{"compound": "gallium nitride", "system": "Fe_Ga–V_N, charge +1, spin 5/2, about Cs symmetry, nucleus: N with 1 Fe at 1.94 Å and 3 Ga at 1.95 to 1.96 Å, 1.94 Å from the atom with the most spin", "method": "DD-PBE0 on HSE06 geometries", "isotropic ¹⁴N hyperfine coupling a [MHz]": 4.59, "axial ¹⁴N hyperfine coupling b (A∥ = a + 2b) [MHz]": 0.85, "quadrupole coupling eQVzz/h of ¹⁴N [MHz]": -0.55, "net spin on the atom (in its Voronoi cell) [electrons]": 0.184}